First-principles data

TaWNb$_2$ (space group F$\bar{4}$3m, No. 216)
functional: PBEsol
theoretical density: 13.47 g/cm³
nearest-neighbor distance averaged over all atoms: 2.804 Å
a-axis length: 6.475 Å
mean bond length between the Nb site and its 8 nearest neighbours: 2.804 Å

ordered Ga$_{0.5}$Al$_{0.5}$P (space group P3m1, No. 156), pressure: 8 GPa
functional: PBEsol
relative change in volume ΔV/V$_0$: -7.588 %

zinc-blende BP (space group F-43m), -1.2% uniaxial strain along [111]
functional: PBE
strain energy: 2.226 meV/atom
longitudinal stress in uniaxial tension (+) or compression (−): -4.940 GPa

Be$_2$C (space group Fm$\bar{3}$m, No. 225)
functional: WC
theoretical direct band gap: 4.154 eV

Cu3Au-type PdCu$_3$
functional: PBE
remark: doubtful
mean Fermi velocity ⟨v$_F$⟩: 6.290 10⁵ m/s

ZnGeN$_2$ (space group R$\bar{3}$m, No. 166)
functional: PBEsol
effective mass of electrons: 0.43 m_0

WMoN (space group R3m, No. 160)
functional: PBE
DOS near E$_F$ (about ±0.2 eV): 0.564 states/eV per atom
mean Fermi velocity ⟨v$_F$⟩: 3.888 10⁵ m/s

C15 SrIr$_2$
functional: r2SCAN
a-axis length: 7.697 Å
theoretical density: 13.75 g/cm³
nearest-neighbor distance averaged over all atoms: 2.878 Å
observed: a = 7.7 Å (C15)

TiSi3C4 (space group P-4m2), +2% biaxial strain in the (001) plane
functional: GFN1-xTB (tight binding)
theoretical electronic band gap: 0.8 eV

Mg$_3$BiAs (space group C2/m, No. 12)
functional: PBEsol
remark: doubtful: the cell and its end members may not have kept one structure
mixing enthalpy with respect to P$\bar{3}$m1 Mg$_3$Bi$_2$ and P$\bar{3}$m1 Mg$_3$As$_2$: 35.89 meV/atom

HfNb$_3$C$_4$ (space group Pm$\bar{3}$m, No. 221)
functional: PBE
ΔH$_f$: -0.7 eV per atom

Hf$_3$MoAl$_2$N$_2$ (space group P3m1, No. 156)
functional: MACE-MPA-0 (machine-learned potential)
single-crystal elastic constant C44: 89.53 GPa
Poisson's ratio (Voigt–Reuss–Hill average): 0.279
v$_L$ (polycrystal): 5.113 km/s
polycrystalline transverse sound velocity: 2.829 km/s
elastic-constant Debye temperature T$_D$: 380.8 K

PbZnS2 (space group P-4m2)
functional: BLYP
lowest Γ-point phonon frequency excluding acoustic modes (imaginary reported as negative): 60.25 cm-1

InAlPAs (space group Pmm2, No. 25), under biaxial strain of -0.5% in the (001) plane
functional: PBEsol
directionally averaged hole effective mass (harmonic mean): 0.177 m_0
polycrystalline shear modulus in the Voigt-Reuss-Hill approximation: 35.01 GPa
Young's modulus E in the Hill approximation: 90.28 GPa
strain energy: 0.394 meV/atom
avg. in-plane stress (+ = tension): -0.494 GPa

InAl3P4 (space group P-4m2)
functional: PBEsol
remark: without LO-TO splitting
top zone-centre optical mode: 450 cm-1

BeZnSe$_2$ (space group R3m, No. 160)
functional: PBEsol on HSE06 bands with spin–orbit coupling
directionally averaged electron mobility at 300 K: 175.7 cm² V⁻¹ s⁻¹
in-plane (basal) electron mobility at 300 K: 162.0 cm² V⁻¹ s⁻¹
electron mobility along the c axis at 300 K: 203.2 cm² V⁻¹ s⁻¹
300 K electron mobility averaged within the strain plane: 162.0 cm² V⁻¹ s⁻¹
μ$_n$ (300 K, normal to strain plane): 203.2 cm² V⁻¹ s⁻¹
μ$_p$ at 300 K (isotropic average): 144.5 cm² V⁻¹ s⁻¹